Computed values

formula, symmetry, system, method, remark, result
amorphous Ga-Zn-O with Ga:Zn = 2:1, -, "Zn atom (bonded to 5 O; to 4 O without the defect; 3.34 Å from the defect) at an O vacancy with one H 3.6 Å away (charge -1; as H on metal; the missing O was bonded to 2 Ga and 1 Zn; the metals nearest to the vacant site are Ga at 1.5 Å, Ga at 1.6 Å, Zn at 2.1 Å, Ga at 3.2 Å and Ga at 3.2 Å)", r2SCAN, "not checked against measurements; a learned potential made the glass; metals trap two of the electrons; includes a lasting rearrangement of the glass; without the cell's charged background, about 0.2 eV higher per unit of positive charge; with the core hole its sign may differ", "initial-state chemical shift of the Zn 1s binding energy from its mean in the defect-free film -0.27 eV; Zn 1s binding energy shift in the initial-state approximation, relative to the same atom without the defect 0.31 eV"
Ta4N5, I4/m, Ir on Ta's site, r2SCAN, -, Bader charge on Ir 0.24 e; local magnetic moment on Ir 0 Bohr magnetons; defect relaxation volume 6.6 Å3; shortest Ir-N interatomic distance 1.92 Å
"bare θ-TaN(0001), ending in Ta", -, "surface Ta atom (bonded to 3 N, and to 2 C and Mo of the adsorbate; level with the adsorbate-free surface's top heavy atom) beside reacted Mo(CO)6 (split into C5MoO5 (on Ta) and CO (on Ta)), coverage 1.12 per nm²", r2SCAN+rVV10, "the surface is metastable, as it has a lower form; other products may be lower", length of the shortest tantalum–nitrogen bond 2.22 Å; longest Ta-N bond distance 2.27 Å; d_min(Ta_surf–C_ads) 2.02 Å; longest Ta–C bond length to the adsorbate 2.22 Å; length of the Ta-Mo bond to the adsorbed species 2.77 Å
bixbyite Y2O3, -, "Bi incorporated on the Y sublattice, Y site, CN = 6 (O), d_avg = 2.28 Å, M = 0 μB (q = +2), 1 μB (q = +1)", r2SCAN, "one charge is never the lowest (negative U); from an extrapolated curve; such barriers missed their lab check, and real ones can be far lower", classical barrier for electron capture at charge state +2 (configuration-coordinate diagram) 1.21 eV
cubic C, "Fd-3m, cubic", "complex of a S substitutional and an Al substitutional, charge 0, spin 1/2, about Cs symmetry, nucleus: C with 4 C at 1.52 to 1.57 Å, 2.48 Å from the atom with the most spin, mean of 2 alike", r2SCAN on HSE06 geometries, -, spin-up minus spin-down electron count in the atom's Voronoi cell 0.012 electrons
zinc-blende InP, F-43m, "Nb on In's site, in its lowest form at each charge", r2SCAN, -, (+1/0) defect level above the top of the valence band 0.46 eV; pressure coefficient of the (+1/0) transition level relative to the valence band maximum -8 meV/GPa; pressure coefficient of the depth of the (+1/0) charge transition level below the conduction band edge 93 meV/GPa
Mo(NH3)P(PF3) on Mo/N-terminated β-Mo2N(001), -, -, optB88-vdW//rev-vdW-DF2, "the same calculation in rev-vdW-DF2 missed its lab check; some starts fell apart, so it may be short-lived", "formation energy E_f with respect to solid molybdenum and gaseous HF, PH3, NH3 and H2 -5.22 eV"
4H-SiC, "P63mc, hexagonal", "complex of Ti incorporated on the Si sublattice and Sc incorporated on the Si sublattice, 4H polytype, charge 0, spin 1/2, on the quasi-cubic site of Si and the quasi-cubic site of Si, about C1 symmetry, nucleus: Ti with 4 C at 1.93 to 2.02 Å, part of the defect, 5.13 Å from the atom with the most spin", PBEsol on HSE06 geometries, not checked against measurements, ⁴⁷Ti QCC -17.7 MHz
polar orthorhombic (Pca21) ZrO2 with V on 6.25% of the cation sites and N on 3.12% of the anion sites, -, "stress-free, one quasi-random Zr30V2O62N2 cell, single domain, axis 1 the long one and 3 along the polarization as counted from fluorite", r2SCAN+rVV10, not checked against measurements, e31 -2.43 C m⁻²; e32 -2.22 C m⁻²; e15 -0.41 C m⁻²; e24 0.74 C m⁻²
H-decorated N_Si near the (001) Si–Si2N2O interface, -, "3.9 Å deep in Si, measured from interface 1", r2SCAN, one site in one model; one charge is only metastable; an unsure charge correction; the same calculation in HSE06 missed its lab check, "trap energy E_T − E_V for the +2/+1 transition, referenced to the Si valence band -0.08 eV"
wet chemical oxidation of the Si-Ge bond in SiGe (cluster model Si(GeH3)(OH)2-GeH3) by aqueous H2SO5, -, stepwise oxidation by 1 molar preassociated etchant with 3 added explicit waters, LC-ωPBE-D3(BJ)/SMD//B3LYP-D4, this method missed its lab check; the change with temperature is unreliable; ωB97M-V's barriers for Ge and SiGe are far above those from measured etch rates, log10 of the reaction rate per bond in 1/s from the Eyring equation at 80 °C with the preassociated etchant complex at 1 M -1.9; log10 of the reaction rate per bond in 1/s from the Eyring equation at 130 °C with the preassociated etchant complex at 1 M -1.3
Si2H6* dissociation to 2 SiH3* on NiSi2(111) (Si-terminated) with a preadsorbed PF3 coverage of 1.7 nm⁻², -, cell cross-section 1.15 nm^2, harmonic transition-state theory on r2SCAN+rVV10//rev-vdW-DF2, "the same calculation in rev-vdW-DF2 missed its lab check on clean surfaces' barriers; an adsorbed state may be short-lived; only an estimate, as no saddle converged", "log10 of the site-normalized backward rate constant in s⁻¹ at unit coverages, 300 °C -6.0"
gas-phase formation of WH3Br2 and HBr from WH2Br3 and H2 by protonolysis, -, -, PBE0-D3(BJ)//ωB97X-D3(BJ), the same calculation in ωB97M-V missed its lab check on activation energies; the saddle lies below the separated products; strong spin-orbit coupling is left out, H(TS) − H(separated reactants) at 298 K on the doublet (S = 1/2) surface 96.6 kJ mol⁻¹
a-La2O3/a-HfO2 interface with a nearby oxygen vacancy, -, "distance to interface 2 = 4.1 Å, in a-HfO2, Hf coordination number 3, E_F − E_VBM(a-La2O3) = 0, μ from the O2 molecule", r2SCAN, one site in one model; a nearby site is lower; a lower state of another sort isn't counted; a lower structure may be missing; not checked against measurements, defect formation energy in charge state +2 2.02 eV
titanium adatom on zirconium (0001), -, -, r2SCAN+rVV10, this method missed its lab check on metal adatoms; the slab's magnetism may be an artefact, "E_ads (vs. isolated atom, negative = bound) -3.796 eV"
diffusion of the Si vacancy along the (112)[1-10] symmetric tilt grain boundary in C11b WSi2, -, -, r2SCAN, not checked against measurements, "migration barrier E_m, [1-10] direction 1.31 eV; migration barrier E_m, [11-1] direction 2.12 eV; minimum migration barrier over directions, relative to the bulk value 0.63 eV; migration barrier in the easiest direction minus the bulk's, plus the segregation energy -0.64 eV"